A neutral In-on-Sn antisite (5-fold site) in La2Rh4InSn3 [P-4m2] (30-atom cell) was studied in HSE06, where its density of states within about 0.4 eV of the Fermi energy equals 0.529 states/eV per atom.
Ti_Mo in triclinic intermetallic V3W3Mo [#2] (substituted fraction x = 1/4) was studied in HISS, where its density of states within about 0.4 eV of the Fermi energy equals 0.638 states/eV per atom.